Calculated properties

Task: estimate the GGA-PBE result for B2CLaRh2 (I4/mmm) (on the lattice of LaNi2B2C).
Answer: ρ0 × λ (∥ c) 14.37 10⁻¹⁶ Ω m²

Q: What does GGA-PBE give for alpha-scandium?
A: The ρ0 × λ (∥ c) is 5.241 10⁻¹⁶ Ω m².

Q: What does GGA-PBE give for CuTi (P3m1) (on the lattice of AlCu)?
A: The ρ0 × λ (∥ c) is 11.33 10⁻¹⁶ Ω m².

Task: estimate the GGA-PBE result for Al3Pt2 (P-3m1) (at 12 GPa).
Answer: ρ0 × λ (∥ c) 26.93 10⁻¹⁶ Ω m²